Simulation summary

r²SCAN+rVV10 run on FrLaMnSe₃ (#63) finished: total magnetic moment per atom = 0.00 μB per atom
r²SCAN+rVV10 run on RbPbInCl₄ (#107) finished: formation enthalpy = -1.48 eV per atom
r²SCAN+rVV10 run on Cs2PtBrCl5 (I4mm) finished: convex hull distance ΔE_hull = 3 meV atom⁻¹, atomisation energy per atom = 3.28 eV per atom, ρ = 4.47 g/cm^3, SOC-corrected formation energy = -1.534 eV per atom
r²SCAN+U+rVV10 run on Fe₃Br₈ (#12) finished: total magnetic moment per atom = 0.00 μB per atom